Q: What does r2SCAN give for NdYbS3 [Cmcm]?
A: The size of the spin moment μ_S per ytterbium atom with spin-orbit interaction, neglecting the 4f moments on neodymium is 0.63 Bohr magnetons.